Calculated properties

At the DFT (r2SCAN) level, EuZnPH [P63mc] shows a formation energy per atom of -0.9 eV per atom.

According to DFT (r2SCAN), K2BaPb3O8 [R3m, No. 160] has a formation energy per atom of -1.4 eV per atom.

According to r2SCAN+U, KMo(SO4)2 [P-3, No. 147] has a formation energy per atom of -1.9 eV per atom.

According to r2SCAN+rVV10, Sr3AcSb2N [Immm, No. 71] has a formation energy per atom of -1.3 eV per atom.

At the DFT (r2SCAN) level, Ni5Pt7 [P-1, No. 2] shows a formation energy per atom of -0.1 eV per atom.

At the r2SCAN+U level, Ag3PuBr7 [Cm] shows a formation energy per atom of -0.9 eV per atom.

At the r2SCAN+rVV10 level, Pu2SbTe [P4/mmm, No. 123] shows a formation energy per atom of -1.2 eV per atom.

According to DFT (r2SCAN), MgPtCu2 [I-4m2, No. 119] has a formation energy per atom of -0.4 eV per atom.

At the DFT (r2SCAN) level, MgCu5Al2 [I4_1/amd, No. 141] shows a formation energy per atom of -0.2 eV per atom.

At the r2SCAN+rVV10 level, Rb3PuBr6 [P2_1/c, No. 14] shows a formation energy per atom of -2.0 eV per atom.

At the DFT (r2SCAN) level, Ni8BAs2 [C2/m] shows a formation energy per atom of -0.2 eV per atom.

According to DFT (r2SCAN), HgRuF6 [P-1, No. 2] has a formation energy per atom of -1.8 eV per atom.

At the DFT (r2SCAN) level, SrNiSi2 [Cmcm] shows a formation energy per atom of -0.5 eV per atom.

At the r2SCAN+rVV10 level, Cs3BiO4 [Imm2] shows a formation energy per atom of -1.4 eV per atom.

At the DFT (r2SCAN) level, TmNiC2 [Amm2, No. 38] shows a formation energy per atom of -0.5 eV per atom.

According to DFT (r2SCAN), Sr2YPtO6 [Fm-3m, No. 225] has a formation energy per atom of -2.5 eV per atom.